DFT results

slab model of the tetragonal Hf0.5Zr0.5O2 (101) surface (P42/nmc, free-standing, 2 cation layers), indexed with a = 3.6 Å, b = 3.6 Å, c = 5.2 Å, alternating Hf/Zr layers, no adsorbates
functional: r2SCAN+rVV10
remark: the same calculation in HSE06 missed its lab check; the k-mesh can miss a band edge
ionisation energy I from bulk Ev at the face with higher E_vac: 7.70 eV
ionization energy (IE) from the bulk VBM to the lower of the two faces' vacuum levels: 7.66 eV

slab model of the tetragonal HfO2 (112) surface (P42/nmc, free-standing, 8 cation layers), indexed with a = 3.6 Å, b = 3.6 Å, c = 5.2 Å, 1 × (O → 2 F) per 36 Å² surface cell on each side
functional: one-shot HSE06 on r2SCAN+rVV10 orbitals and geometries
remark: not checked against measurements; it may have no barrier to the lower form; only metastable; the k-mesh can miss a band edge
E_vac − E_VBM averaged over both surfaces: 9.45 eV
mean of the top- and bottom-surface EAs: 3.29 eV
calculated Eg (counting any surface states): 6.15 eV

a free-standing (011) film of 8 cation layers cut from monoclinic (P21/c) ZrO2, at +3% biaxial strain, bare
functional: one-shot HSE06 on r2SCAN+rVV10 orbitals and geometries
remark: not checked against measurements; the k-mesh can miss a band edge
E_vac − E_VBM averaged over both surfaces: 7.02 eV
mean of the top- and bottom-surface EAs: 1.76 eV
calculated Eg (counting any surface states): 5.26 eV